formula  space group  case  method  remark  result
AuInSn  #131  germanium substituting for tin, doped with 25% germanium  optB88-vdW  -  density of states within about 0.4 eV of the Fermi level 0.390 states/eV per atom
CrPdAu₂  #123  -  LDA (VWN)  -  density of states within about 0.4 eV of the Fermi level 0.722 states/eV per atom; spin polarisation near the Fermi level 79.55 %; largest spin moment on one atom 3.489 μB
NiCr2Te4  I41/amd  Mn substituting for Cr, 1 in 8  DFT (r2SCAN)  doubtful  density of states within about 0.4 eV of the Fermi level 0.524 states/eV per atom; spin polarisation near the Fermi level 41.31 %; net spin moment of the cell 20.07 μB; largest spin moment on one atom 3.909 μB
ScCo₂In  #123  neutral scandium on the indium site, cell size N_atoms = 32  DFT-PBEsol  -  density of states within about 0.4 eV of the Fermi level 0.570 states/eV per atom
LuWO₄  #13  rhenium substituting for tungsten, 1/4 substitution  DFT (r2SCAN)  doubtful: the average over energy may be far from the value at the Fermi level itself, and can even change the other way  density of states within about 0.4 eV of the Fermi level 0.150 states/eV per atom; spin polarisation near the Fermi level -72.88 %
Ag7AuAl6  Amm2  -  DFT-PBEsol  -  density of states within about 0.4 eV of the Fermi level 0.251 states/eV per atom
Y₈GaP₃Se₄  #166  chlorine substituting for selenium (site 2 of 2), 1/8 substitution  hybrid DFT (HSE06)  -  density of states within about 0.4 eV of the Fermi level 0.269 states/eV per atom
La3Ir2  R-3  Y substituting for La (14-fold site), 1 in 18  rev-vdW-DF2  -  density of states within about 0.4 eV of the Fermi level 0.765 states/eV per atom
ordered InP₀.₈₇₅As₀.₁₂₅  #47  neutral phosphorus interstitial, cell size N_atoms = 32  DFT (r2SCAN)  -  density of states within about 0.4 eV of the Fermi level 0.267 states/eV per atom
Pt₃S₄Te₂  #12  neutral missing sulfur atom, cell size N_atoms = 27  rVV10  -  density of states within about 0.4 eV of the Fermi level 0.305 states/eV per atom
delta′-NbN  -  aluminum substituting for niobium, 1/18 substitution  hybrid DFT (HSE06)  -  density of states within about 0.4 eV of the Fermi level 0.183 states/eV per atom
Sc₄Ga₃Si  #25  germanium substituting for silicon, 1/4 substitution  DFT (r2SCAN)  -  density of states within about 0.4 eV of the Fermi level 0.667 states/eV per atom
Ru₂NiAgAl₆  #38  neutral nickel on the ruthenium site (next to 9 Al, 1 Ni and 4 Ru), cell size N_atoms = 30  hybrid DFT (HSE06)  -  density of states within about 0.4 eV of the Fermi level 0.203 states/eV per atom
CaBi₂RuO₆  #146  lead substituting for bismuth (site 1 of 2), 1/6 substitution  AM05  -  density of states within about 0.4 eV of the Fermi level 0.542 states/eV per atom; spin polarisation near the Fermi level -14.18 %; net spin moment of the cell 2.155 μB; largest spin moment on one atom 1.399 μB
Pd₄Zn₂GaSn  #123  nickel substituting for zinc (14-fold site), 1/8 substitution  hybrid DFT (HSE06)  -  density of states within about 0.4 eV of the Fermi level 0.283 states/eV per atom
Ti₂RhPtCu₂Al₂  #115  -  HSE03  -  density of states within about 0.4 eV of the Fermi level 0.454 states/eV per atom